Task: estimate the DFT (r2SCAN) result for orthorhombic Co₂Ni in Pnma.
Answer: net magnetic moment 1.45 μB/atom

Task: estimate the r2SCAN+U result for monoclinic indium manganite in Cc.
Answer: net magnetic moment 0.80 μB/atom